## O substituting for N in a stack of amorphous HfO2 sandwiched between TiN(111) electrodes, with 5.2 nm⁻² of excess O, 6-fold Ti-coordinated site in the electrode, 3.6 Å from interface 1, 8.6×10¹³ cm⁻²
DFT-PBEsol results
remark: one site in one model; not checked against measurements
defect formation energy, EF set by the metal electrode, μ from the total energies of the O2 and N2 molecules: -1.73 eV

## SiH2(NEt2)2 adsorbed on fluorinated α-Al2O3(0001), with 15.3 bridging F per nm², molecular adsorbate, areal density 0.73 nm⁻²
RPBE-D3//r2SCAN+rVV10 results
remark: not checked against measurements
binding energy to the surface (negative if bound): -0.57 eV

## Si [#227], periodically ordered alloy containing 1 In_Si per 16 Si lattice sites, charge-neutral Si15In cell with F-43m symmetry, under [111] uniaxial tensile stress, remaining stresses zero
DFT (r2SCAN) results
d_min(Si–Si) at peak stress (neighbor pairs of the unstrained lattice): 2.35 Å
longest Si–Si bond length at peak stress (bonds as defined in the unstrained crystal): 2.89 Å
shortest Si–In bond length at peak stress among bonds present in the unstrained crystal: 2.64 Å
largest separation of initially neighbouring silicon and indium atoms at the highest stress reached: 2.69 Å

## gas-phase dissociative ionization e⁻ + HfCl3(StBu) → HfCl3 + StBu⁺ (rearranged) + 2 e⁻
B2GP-PLYP-D3(BJ)//ωB97X-D3(BJ) results
remark: not checked against measurements
thermochemical threshold Eth(0 K): 10.44 eV

## corundum-type Ga2O3, Mo_Ga, N_defect = 1e20 cm^-3, charge state +3, free-carrier scattering omitted
r2SCAN + T-matrix and Boltzmann transport results
remark: this method missed its lab check on dopants that give free carriers; the defect's scattering is probably a little low; the change in the bonds probably reaches beyond the atoms calculated
average defect scattering rate of 1.5 THz phonons from the force-constant difference alone: 4.0 ns⁻¹
average defect scattering rate of 2 THz phonons from the force-constant difference alone: 17 ns⁻¹
average defect scattering rate of 3 THz phonons from the force-constant difference alone: 140 ns⁻¹
average defect scattering rate of 4 THz phonons from the force-constant difference alone: 120 ns⁻¹
average defect scattering rate of 6 THz phonons from the force-constant difference alone: 130 ns⁻¹
average defect scattering rate of 8 THz phonons from the force-constant difference alone: 140 ns⁻¹

## alpha-GeTe [R3m], I on Te's site
DD-RSH-CAM + a hydrogenic model with r2SCAN's band mass results
remark: spin-orbit coupling matters here, and is left out; this method missed its lab check
transition level ε(+1/0) measured from the VBM: 0.55 eV
transition level ε(+1/0) measured down from the CBM: 0.00 eV

## clean Cu(111) surface, phenylphosphonic acid adsorbed, lateral cell area 0.88 nm², under 10 Pa of gas
transition-state theory on r2SCAN+rVV10 results
log10(equilibrium coverage) of the molecularly adsorbed species at 250 °C, as a fraction of sites and with reactions neglected: -0.6

## OH-terminated amorphous HfO2 (6.7 OH nm⁻²), reaction [C2H5S]* + HfCl4 → Cl* + [C2H5S]HfCl3 at a full inhibitor layer of ethanethiol (bound by EtSH + OH* → C2H5S* + H2O; 3.3 per nm²), lateral cell area 1.19 nm², under 10 Pa of gas
transition-state theory on r2SCAN+rVV10 results
remark: not checked against measurements; from a constrained structure, not a true saddle; one patch of a glass that a learned potential made; the constraint may raise the top; the products lie above the transition state; with estimated vibrations
log10 A (s⁻¹), reaction from the adsorbed state, 250 °C: 13.1
log10[k(250 °C)/s⁻¹] for the adsorbed precursor state reacting: 4.4

## vapor-phase ligand metathesis of SiH2Cl2 with Zn(C2H5)2 giving SiHCl2CH2CH3 and ZnH(C2H5)
ωB97M-V//ωB97X-D3(BJ) results
κ_Eckart (highest TS, 100 °C): 1
κ_Eckart (highest TS, 200 °C): 1
κ_Eckart (highest TS, 300 °C): 1
κ_Eckart (highest TS, 400 °C): 1

## elementary step Ru(CH2CHCHCH)(CO)3* + * → Ru(CO)3* + CH2CHCHCH* on Ru(0001)
harmonic transition-state theory on r2SCAN+rVV10//rev-vdW-DF2 results
remark: the same calculation in rev-vdW-DF2 missed its lab check on barriers; the barrier may be far too high, as the path may not begin at the reactant's lowest pose
log10 of the rate constant of the forward reaction in s⁻¹ at 200 °C: 6.5
log10 of the rate constant of the forward reaction in s⁻¹ at 300 °C: 7.8
log10 of the rate constant of the forward reaction in s⁻¹ at 400 °C: 8.7
log10 of the reverse rate constant in s⁻¹ at 300 °C, per site at unit coverages: 6.3

## surface step (CH3)3CN* + O* → CH3C(CH2)(CH3)N* + OH* on the (321) face of molybdenum
RPBE//rev-vdW-DF2 results
remark: not checked against measurements
ΔrE for separately adsorbed species: 0.39 eV

## amorphous phase of In-Ga-Zn-O with 1:2:1 cation stoichiometry, Zn atom (bonded to 4 O; 3.41 Å from the defect) at interstitial H (charge -1; as H on metal; nearest metals Zn at 1.5 Å, Ga at 2.1 Å, In at 3.3 Å, Zn at 3.4 Å and Ga at 3.5 Å)
HSE06 on r2SCAN geometries results
remark: such values missed their lab check; a learned potential made the glass; usually not the lowest form at this charge; includes a lasting rearrangement of the glass
⁶⁷Zn quadrupole coupling constant (C_Q): 28.5 MHz